According to SevenNet-l3i5 (machine-learned potential), AgKGeO3 (C2/c, monoclinic) has a mean atomic volume of 16.9 Å^3/atom.

At the DFT-PBEsol level, Ge7Sn (P3m1, trigonal) shows a unit-cell edge length a of 4.090 Å and a cell length c of 13.41 Å.

At the DFT (r2SCAN) level, the (111) surface of YB6 (yttrium hexaboride) (Pm-3m, cubic) (4.7 Å thick layer) shows a CBM depth below vacuum of 4.36 eV.

At the MACE-MPA-0 (machine-learned potential) level, SrBaH3NO6 (P-6, hexagonal) shows a mean atomic volume of 12.8 Å^3/atom.

At the HSE06@PBE level, NbTaLiNaO6 (R3, rhombohedral) shows a computed band gap of 5.12 eV.

According to SevenNet-0 (machine-learned potential), As substituting for Si (site 5 of 5) in CSi5 (P-6m2) (1 in 30) has a substitution energy E_sub of -0.35 eV.

According to DFT-PBE, ZnSiN2 (zinc silicon nitride) (R-3m, rhombohedral) has a computed band gap of 2.15 eV.

According to DFT-PBEsol, the (11-20) surface of NbTiCN (P3m1, trigonal) (8.9 Å thick layer) has an electron work function of 3.69 eV.